DFT results

DFT-r2SCAN run on Ba₃Re₂O₉ [R-3m, #166] finished: D_calc = 7.87 g cm⁻³, energy relative to competing phases = -22 meV per atom, E_coh = 5.85 eV atom⁻¹, electronic density of states at the Fermi level N(E_F) = 0.23 per eV per atom
HSEsol run on Na2BeAs2 [P-421m] finished: calculated minimum direct band gap = 1.35 eV, D_calc = 3.64 g cm⁻³, energy relative to competing phases = 77 meV per atom
DFT-r2SCAN run on maxwellite-type NaFe(SO₄)F finished: calculated E_g = 1.41 eV
DFT-r2SCAN run on AgMo3Te3 [P63/m] finished: incompressibility = 40 GPa
DFT-r2SCAN run on Mn2TaVO6 [Pc] finished: maximum local magnetic moment = 4.08 μB, saturation magnetisation μ_0M_s = 0.00 T, energy gain of the FM state over the most stable alternative spin configuration = -46 meV per magnetic atom
DFT-r2SCAN run on Re₂Os₂Pt [P6₃/mmc, #194] finished: ΔE_f = -0.08 eV atom⁻¹
DFT-r2SCAN run on tetragonal Sr₂CoWO₆, bands: r2scan finished: frontier d-electron bandwidth W = 3.06 eV, largest transfer integral within the frontier d-band manifold = 0.146 eV, spread in frontier d-orbital energies ε_d = 2.02 eV
DFT-r2SCAN run on Sr2AlRuO6 [I4/mmm] finished: ΔE_f = -2.61 eV atom⁻¹
r²SCAN+rVV10 run on KBaBi [F-43m, #216] finished: mean atomic volume = 47.9 Å3/atom
DFT-r2SCAN run on Cu₂S [P-1, #2] finished: shear modulus = 21 GPa, Young's modulus = 55 GPa
DFT-HSE06 run on Th₂ZrPt₃Sn₃ [Imm2, #44] finished: calculated E_g = 1.09 eV
r²SCAN+rVV10 run on RhOF₃ [P4₂/mnm, #136] finished: mean atomic volume = 11.8 Å3/atom